According to PET-OMat-S (machine-learned potential), NbTaW2Si2 (Fmm2, No. 42) has a Voigt–Reuss–Hill shear modulus of 114.7 GPa, a Hill Young's modulus EH of 296.3 GPa, a Hill-averaged Poisson ratio of 0.291, a vL (polycrystal) of 5.584 km/s, a polycrystalline transverse sound velocity of 3.030 km/s and a Debye temperature from elastic constants of 404.1 K.
At the DFT (PBEsol) level, AuCuGa2Se4 (I-42m, No. 121) shows a Voigt–Reuss–Hill shear modulus of 22.41 GPa, a Hill Young's modulus EH of 60.61 GPa, an elastic modulus C11 of 87.00 GPa, an elastic modulus C12 of 57.68 GPa, an elastic modulus C13 of 59.34 GPa and an elastic modulus C33 of 88.72 GPa.
At the SevenNet-l3i5+D3(BJ) (machine-learned potential) level, YInO2S (P4mm, No. 99) shows a Voigt–Reuss–Hill shear modulus of 26.13 GPa, a Hill Young's modulus EH of 70.95 GPa, an elastic modulus C11 of 145.9 GPa, an elastic modulus C12 of 67.99 GPa, an elastic modulus C13 of 46.27 GPa and an elastic modulus C33 of 138.9 GPa.
According to MACE-MPA-0 (machine-learned potential), Cd2HgMgSe4 (Pmm2, No. 25) has a Voigt–Reuss–Hill shear modulus of 13.90 GPa, a Hill Young's modulus EH of 37.35 GPa, a Hill-averaged Poisson ratio of 0.343, a vL (polycrystal) of 3.297 km/s, a polycrystalline transverse sound velocity of 1.611 km/s and a Debye temperature from elastic constants of 174.0 K.
According to DFT (PBEsol), LuAuSSe (R-3m, No. 166) has a Voigt–Reuss–Hill shear modulus of 13.35 GPa, a Hill Young's modulus EH of 37.75 GPa, an elastic modulus C11 of 87.18 GPa, an elastic modulus C12 of 75.97 GPa and an elastic modulus C13 of 57.00 GPa.
According to PET-OMAD-S (machine-learned potential), Mg4TaVAs6 (Cm, No. 8) has a Voigt–Reuss–Hill shear modulus of 9.24 GPa, a Hill Young's modulus EH of 26.15 GPa, a Hill-averaged Poisson ratio of 0.415, a vL (polycrystal) of 3.881 km/s, a polycrystalline transverse sound velocity of 1.478 km/s and a Debye temperature from elastic constants of 169.6 K.
According to PET-MAD-S 1.6 (machine-learned potential), Pb2SiGe3 (Cm) has a Voigt–Reuss–Hill shear modulus of 26.01 GPa, a Hill Young's modulus EH of 66.60 GPa, a Hill-averaged Poisson ratio of 0.280, a vL (polycrystal) of 3.614 km/s, a polycrystalline transverse sound velocity of 1.997 km/s and a Debye temperature from elastic constants of 218.1 K.
At the PET-MAD-S 1.6 (machine-learned potential) level, GaAl2As3 (Cmc2_1, No. 36) shows a Voigt–Reuss–Hill shear modulus of 39.87 GPa, a Hill Young's modulus EH of 100.0 GPa, a Hill-averaged Poisson ratio of 0.255, a HV (empirical estimate) of 6.020 GPa, a vL (polycrystal) of 5.363 km/s and a polycrystalline transverse sound velocity of 3.078 km/s.
At the DFT (PBEsol) level, CdZn4Se4Te (R3m) shows a Voigt–Reuss–Hill shear modulus of 22.85 GPa, a Hill Young's modulus EH of 60.50 GPa, an elastic modulus C11 of 90.98 GPa, an elastic modulus C12 of 40.43 GPa, an elastic modulus C13 of 36.35 GPa and an elastic modulus C33 of 108.3 GPa.
At the MACE-MPA-0 (machine-learned potential) level, MoPd3Zn2 (P4/mmm, No. 123) shows a Voigt–Reuss–Hill shear modulus of 71.36 GPa, a Hill Young's modulus EH of 187.3 GPa, an elastic modulus C11 of 278.8 GPa, an elastic modulus C12 of 107.4 GPa, an elastic modulus C13 of 131.5 GPa and an elastic modulus C33 of 208.2 GPa.
According to PET-MAD-S 1.6 (machine-learned potential), TiAuZn2 (F-43m, No. 216) has a Voigt–Reuss–Hill shear modulus of 34.67 GPa, a Hill Young's modulus EH of 95.57 GPa, an elastic modulus C11 of 151.5 GPa, an elastic modulus C12 of 120.4 GPa, an elastic modulus C44 of 58.79 GPa and a Hill-averaged Poisson ratio of 0.378.
According to PET-OMat-S (machine-learned potential), Ag4SnBi (P4/mmm, No. 123) has a Voigt–Reuss–Hill shear modulus of 9.97 GPa, a Hill Young's modulus EH of 28.44 GPa, an elastic modulus C11 of 67.09 GPa, an elastic modulus C12 of 63.90 GPa, an elastic modulus C13 of 58.53 GPa and an elastic modulus C33 of 85.14 GPa.
According to DFT (PBEsol), double perovskite Ba2ScNbO6 has a Voigt–Reuss–Hill shear modulus of 98.72 GPa, a Hill Young's modulus EH of 245.8 GPa, an elastic modulus C11 of 299.5 GPa, an elastic modulus C12 of 90.99 GPa and an elastic modulus C44 of 95.19 GPa.
According to DFT (PBEsol), Al3NP2 (P-4m2, No. 115) has a Voigt–Reuss–Hill shear modulus of 54.83 GPa, a Hill Young's modulus EH of 140.8 GPa, an elastic modulus C11 of 202.0 GPa, an elastic modulus C12 of 56.01 GPa and an elastic modulus C13 of 86.02 GPa.
According to SevenNet-0 (machine-learned potential), CuAs3O8 (C2/m, No. 12) (remark: doubtful: the cell is unstable against strain in DFT) has a Voigt–Reuss–Hill shear modulus of 16.66 GPa, a Hill Young's modulus EH of 44.03 GPa, a Hill-averaged Poisson ratio of 0.322, a vL (polycrystal) of 3.960 km/s, a polycrystalline transverse sound velocity of 2.031 km/s and a Debye temperature from elastic constants of 279.3 K.
According to r2SCAN meta-GGA, LaRhF6 (R-3) has a Voigt–Reuss–Hill shear modulus of 10.88 GPa, a Hill Young's modulus EH of 27.02 GPa, an elastic modulus C11 of 26.54 GPa, an elastic modulus C12 of 4.32 GPa and an elastic modulus C13 of 15.88 GPa.